DFT results

- a-SiO<sub>2</sub> slab with 4.1 surface OH per nm², reaction O-H* + RuO4 → O-RuO3(OH)*, 1.45 nm² cell, gas at 10 Pa: transition-state theory on optB88-vdW//r2SCAN+rVV10 (remark: r2SCAN+rVV10 missed its lab check on sticking probabilities; one patch of a glass that a learned potential made; the slab has a lower form) Arrhenius activation energy at 250 °C, relative to the adsorbed state 1.09 eV, common logarithm of the forward reaction rate coefficient (per second, from the adsorbed state) at 250 °C 0.5, log10 of the back-reaction rate constant in s⁻¹ at 250 °C 12.1, log10(r<sub>fwd</sub> / s⁻¹) per site at 250 °C, reverse reaction neglected -4.8
- amorphous Si<sub>3</sub>N<sub>4</sub> film surface with NH<sub>2</sub> and NH site densities of 4.3 and 4.3 nm⁻², respectively, reaction N-H* + MoCl5 → N-MoCl4* + HCl at a full inhibitor layer of acetylacetone (enol) (bound by Hacac + NH2* → C5H7O2* + NH3; 3.4 per nm²), less one molecule per cell,, 1.16 nm² cell, gas at 10 Pa: transition-state theory on rev-vdW-DF2//r2SCAN+rVV10 (remark: not checked against measurements; from a constrained structure, not a true saddle; its edge-sharing tetrahedra may be unusually reactive; one patch of a glass that a learned potential made; the slab has a lower form; the true top may be higher; with estimated vibrations) Arrhenius activation energy at 400 °C, relative to the adsorbed state 1.82 eV, common logarithm of the forward reaction rate coefficient (per second, from the adsorbed state) at 400 °C -0.4, log10 of the reaction probability per surface collision at 400 °C -9.6
- pristine W(110), reaction C11H19O2* + H2O → Hthd + OH* at a full inhibitor layer of 2,2,6,6-tetramethyl-3,5-heptanedione (enol) (bound by Hthd → C11H19O2* + ½ H2; 1.3 per nm²), 1.48 nm² cell, gas at 10 Pa: transition-state theory on rev-vdW-DF2//r2SCAN+rVV10 (remark: r2SCAN+rVV10 missed its lab check on layers' densities and losses; a higher saddle may lie on the way) Arrhenius activation energy at 250 °C, relative to the adsorbed state 0.49 eV, common logarithm of the forward reaction rate coefficient (per second, from the adsorbed state) at 250 °C 6.6, log10 of the back-reaction rate constant in s⁻¹ at 250 °C 12.6, log10 of the reaction probability per surface collision at 250 °C -19.2